DFT results

With r2SCAN+rVV10 shifted to the HSE06 gap, we obtain for MgTeCl6 (C2/m) a refractive index n along [010] at λ = 589 nm of 2.20, a refractive index at 589 nm for light polarized at 32° to a of 2.30 and a refractive index at 589 nm at 50° to the c axis of 2.31.
Calculations on orthorhombic perovskite NdCoO₃ with r2SCAN+U shifted to the HSE06 gap yield a na(589 nm) of 2.57, a refractive index n along [010] at λ = 589 nm of 2.55 and a refractive index n in the crystallographic c direction at λ = 589 nm of 2.59.
With r2SCAN shifted to the HSE06 gap, we obtain for trigonal CaLuIO₆ (P3̄1c) a n(E ⊥ c) at 589 nm of 1.87 and a refractive index n in the crystallographic c direction at λ = 589 nm of 1.79.
Calculations on orthorhombic Ba₂AlTiTe₅ (Cmc2₁) with r2SCAN+rVV10 shifted to the HSE06 gap yield a na(589 nm) of 2.81, a refractive index n along [010] at λ = 589 nm of 2.99 and a refractive index n in the crystallographic c direction at λ = 589 nm of 2.88.